HSE06 hybrid DFT gives a (001) slab of orthorhombic VYO₃ (7.8 Å thin film) an ionization potential (IP) of 4.45 eV.
DFT-LDA predicts that a Zn dopant on a Ga site (14-fold site) in Ga₃RuSc (Pm-3m, no. 221) (on 1 of 18 sublattice sites) has a DOS within ~0.4 eV of EF of 0.387 states/eV per atom.
PBEsol+D3(BJ) gives a (010) slab of Al₂GaAs₃ (Pmn2₁, no. 31) (12.1 Å thin film) (remark: doubtful: it includes the strain energy of another functional's geometry) a γ_surf of 1.06 J m-2.
SevenNet-0 (machine-learned potential) gives Cu₃NiCo (Imm2, no. 44) a cell volume per atom of 11.3 Å3/atom.
SG4 gives a neutral W vacancy defect (next to 8 W) in W₅Ta₂Ti (I4/mmm, no. 139) (32-atom supercell, elemental reference states) (remark: doubtful: it includes the strain energy of another functional's geometry) a formation energy of 5.31 eV.
HSE06 hybrid DFT gives a Nb dopant on a Hf site in FeRu₂HfC (P2/m, no. 10) (on 1 of 6 sublattice sites) a DOS within ~0.4 eV of EF of 0.245 states/eV per atom.
r²SCAN-L gives an In dopant on a vanadium site in A15 SnV₃ (on 1 of 24 sublattice sites) (remark: doubtful: it includes the strain energy of another functional's geometry) a substitution energy E_sub of 0.99 eV.
r²SCAN+SOC gives Al₁₂GeP₇As₂Sb₂ (P1, no. 1) (pair in the close arrangement) (remark: doubtful: it includes the strain energy of another functional's geometry) an E(pair) − E(isolated defects) of -0.222 eV.
mBEEF gives a (100) slab of Ga₄YSr (I-4m2, no. 119) (8.4 Å thin film) an electron work function of 3.76 eV.
rVV10 predicts that a Sn dopant on a P site (site 3 of 3) in In₇NP₆ (Cm, no. 8) (on 1 of 12 sublattice sites) (remark: doubtful: it includes the strain energy of another functional's geometry) has a substitution energy E_sub of 1.50 eV.
optPBE-vdW gives WTi₄ (P2₁/m, no. 11) (remark: doubtful: it includes the strain energy of another functional's geometry) a ΔEf of 0.03 eV/atom.
DFT (PBEsol) predicts that ScPdSi (P31m) has a DOS within ~0.4 eV of EF of 0.533 states/eV per atom.
PET-OMat-S (machine-learned potential) gives a C dopant on a B site in Ir₃TbB₂ (P6/mmm, no. 191) (on 1 of 12 sublattice sites) a substitution energy E_sub of 2.39 eV.
r2SCAN meta-GGA gives AlCoF₆ (R-3, no. 148) a cell volume per atom of 11.3 Å3/atom.
HSE06 hybrid DFT gives a (101) slab of MoV₈ (I4/mmm, no. 139) (5.6 Å thin film) (remark: doubtful: it includes the strain energy of another functional's geometry) a γ_surf of 2.85 J m-2.
r2SCAN meta-GGA predicts that PdRh₅Mn₆ (Cmmm, no. 65) has an aggregate compressional wave velocity VP of 5.464 km s⁻¹, a S-wave velocity of the polycrystalline material of 2.982 km s⁻¹ and a Debye temperature (elastic) of 410.4 K.